Ru₂Al₃ (space group I4/mmm, tetragonal), Li at the Al position (next to 6 Al and 8 Ru), on 1 of 15 sublattice sites; HSE; substitution energy 2.59 eV
Nb3MoAl2C2 (space group P3m1); WC; density of states N(E) averaged over approximately EF ± 0.4 eV 0.397 states/eV per atom